Computed values

Crystal, Case, Functional, Shortest Re-Re distance within the cluster [Å], Shortest distance to a surface Mo atom [Å], Net Bader charge on the cluster [e], Net Hirshfeld spin moment on the cluster [μB], Adhesion energy against the free cluster frozen in this shape (positive if bound) [eV]
4-atom Re nucleus on a Mo(110) substrate, lowest heaped or upright form, r²SCAN+rVV10, 2.40, 2.44, -0.94, 0.0, 15.67